Compound	Symmetry	Theory	E_form [eV per atom]	lab value
SrAg2InAl	Imm2	DFT (r2SCAN)	-0.29	-
monoclinic Cs2Cu2ThTe4	C2/m	r2SCAN+rVV10	-1.04	-
triclinic C16H24CoN2O14S2	P-1	r2SCAN+rVV10	-0.50	-
tetragonal K3Ca2H7	I4/mmm	DFT (r2SCAN)	-0.45	-
orthorhombic Ca2NiCu	Amm2	DFT (r2SCAN)	-0.08	-
hexagonal V4ZnC3	P6_3/mmc	DFT (r2SCAN)	-0.52	-
YMg4Au5	P4/mmm	DFT (r2SCAN)	-0.67	-
orthorhombic C8H7BrN4	Pca2_1	r2SCAN+rVV10	0.07	-
orthorhombic Mg2Ag5Ga	Pbam	DFT (r2SCAN)	-0.12	-
monoclinic PdAu2Zn6	C2/m	DFT (r2SCAN)	-0.28	-
tetragonal Mg14ZnFeO16	P4/mmm	r2SCAN+U	-2.85	-
orthorhombic Y5PtAg2	Pbam	DFT (r2SCAN)	-0.50	-
cubic AuTi2S4	Fd-3m	DFT (r2SCAN)	-1.20	-
tetragonal MnAgAl2	P4/mmm	DFT (r2SCAN)	-0.18	-
hexagonal SnP3O9	P-6c2	DFT (r2SCAN)	-2.08	-
orthorhombic TiTaP	Pnma	DFT (r2SCAN)	-1.00	-
monoclinic RaMn(PO4)F2	P2_1/c	r2SCAN+U	-2.96	-
cubic NaYRuH6	F-43m	DFT (r2SCAN)	-0.59	-
ZrH2S	R3m	DFT (r2SCAN)	-1.03	-
monoclinic Y4U2O11	C2	r2SCAN+U	-3.80	-
orthorhombic MgSe (magnesium selenide)	Pmmn	r2SCAN+rVV10	-1.37	MgSe (phase not stated): formation enthalpy = -65.2 kcal/mol, or -1.41 eV/atom (298 K)
SrPdAl	Pbcm	DFT (r2SCAN)	-0.67	-
monoclinic Sr6Pd5O15	C2	DFT (r2SCAN)	-1.78	-
tetragonal TiIr2Pd	P4/mmm	DFT (r2SCAN)	-0.66	-
TlRu(PO4)2	R-3	DFT (r2SCAN)	-1.80	-
monoclinic CsAgPaTe3	P2_1/m	r2SCAN+rVV10	-0.99	-
orthorhombic Ba3Pd3In	Cmcm	DFT (r2SCAN)	-0.60	-
NaUBrCl4	C2/m	r2SCAN+U	-1.98	-
monoclinic Ce2C2Cl	C2/c	DFT (r2SCAN)	-1.13	-
half-Heusler LuPtSb	F-43m	DFT (r2SCAN)	-1.31	-
rhombohedral Rb4KCe3Se8	R-3m	r2SCAN+rVV10	-1.78	-
orthorhombic PbSc2Te4	Cmcm	r2SCAN+rVV10	-1.13	-